(001)-oriented scheelite-type GdVO4 surface, 8.5 Å thick film; GGA-PBEsol; largest spin moment on one atom: 6.878 μB
Fr2NaFeCl6 (francium sodium iron chloride) (No. 225); GGA-PBEsol; largest spin moment on one atom: 3.899 μB
VMoF6 (vanadium molybdenum fluoride) (No. 148), neutral Mo antisite on the vanadium site (Mo_V), 32 atoms/cell; GGA-PBEsol; largest spin moment on one atom: 1.913 μB
Ca2VO4 (calcium vanadium oxide), (010)-oriented slab, thickness ≈ 14 Å, indices referred to the ordered cell, Mg substituted for the outermost Ca; GGA-PBEsol; largest spin moment on one atom: 0.840 μB
PuGa3 (P63/mmc), Pb substituting for Ga, 1 in 18; LDA (remark: not the ground state; doubtful: the result may have an error that comes from the set-up or the analysis); largest spin moment on one atom: 4.797 μB
Y2NiF8 (C2/m), (110) surface, 16.5 Å film; HSE03; largest spin moment on one atom: 1.792 μB
(100)-oriented Sr2Cu2CoO2S2 surface (No. 139), 5.7 Å thick film; HSE; largest spin moment on one atom: 2.544 μB
CsReCl6, (11-20) film, about 14 Å thick (on the ordered crystal's own axes), with F for the outermost Cl; GGA-PBEsol; largest spin moment on one atom: 1.317 μB
Ca4Ni4OF23 (No. 1); r2SCAN+rVV10; largest spin moment on one atom: 0.845 μB
FrCrSe2 (francium chromium selenide) (No. 160), (11-20) facet, 5.8 Å thick film; r²SCAN; largest spin moment on one atom: 3.386 μB
FeTi2O5 (Cmcm); r²SCAN; largest spin moment on one atom: 3.545 μB
Rb2NiCl5 (rubidium nickel chloride) (No. 107), (100) facet, 14.1 Å thick film; HISS; largest spin moment on one atom: 1.064 μB